Calculated properties

| Crystal | Symmetry | Theory | Remark | Result |
|---|---|---|---|---|
| tetragonal SrBiS2F | P4/nmm, tetragonal | r2SCAN + SOC | The undoped crystal's own electrons and holes change the coefficient by 10 μV/K or more up to 10¹⁸ per cm³ at 600 K and up to 10¹⁹ at 900 K, and the second set's often at heavier doping and lower temperature too. Those values, of which some even have their sign reversed, hang on the gap, and on giving electrons and holes the same relaxation time. r2SCAN usually makes a gap too narrow. HSE06 gives these bands a gap of 0.70 eV | Seebeck coefficient Sc of the undoped material at 300 K 438 uV/K; Seebeck coefficient Sc of the undoped material at 600 K 327 uV/K |
| orthorhombic BaYCuTeSe2 | Cmcm, orthorhombic | r2SCAN + SOC | The undoped crystal's own electrons and holes change the coefficient by 10 μV/K or more up to 10¹⁸ per cm³ at 900 K, and the second set's often at heavier doping and lower temperature too. Those values hang on the gap, and on giving electrons and holes the same relaxation time. r2SCAN usually makes a gap too narrow. HSE06 gives these bands a gap of 1.32 eV | intrinsic Seebeck coefficient along the a axis at 600 K -5 uV/K |
| tetragonal K2Mg5Sn3 | I4/mmm, tetragonal | r2SCAN + SOC | The undoped crystal's own electrons and holes change the coefficient by 10 μV/K or more up to 10²¹ per cm³ at 300 K, up to 10²¹ at 600 K and up to 10²¹ at 900 K, and the second set's often at heavier doping and lower temperature too. Those values, of which some even have their sign reversed, hang on the overlap, and on giving electrons and holes the same relaxation time. r2SCAN can close a real gap. HSE06 gives these bands no gap | intrinsic Seebeck coefficient at 300 K 0 uV/K |
| orthorhombic CdBeTe2 | Pmn2_1, orthorhombic | HSE06 + SOC | - | intrinsic Seebeck coefficient at 900 K -221 uV/K |